Simulation summary

Q: What does HSE06 hybrid DFT give for Mg_Hf–Hᵢ in hafnium oxide (space group #29) (charge 0, spin 1/2, about C1 symmetry, nucleus: H with 1 O at 0.98 Å, 1 Mg at 2.16 Å and 1 Hf at 2.52 Å, part of the defect, 2.99 Å from the atom with the most spin) (remark: this charge is never the stable one; the electron may be partly the host's own)?
A: The weakest principal component of the ¹H hyperfine interaction is -2.19 MHz, the intermediate-magnitude principal value of the ¹H hyperfine tensor is -3.02 MHz and the largest-magnitude principal value of the ¹H hyperfine tensor is 4.50 MHz.